MeCp-precovered Rh(211) (1.7 ligands/nm²) with adsorbed O$_3$, supercell area of 1.78 nm²; rev-vdW-DF2 (remark: an adsorbed state may be short-lived; it may split as it lands; the layer has a lower arrangement that the search missed); d(O_ads–Rh_surf), shortest 1.94 Å; internal O-O bond length of the adsorbate 1.42 Å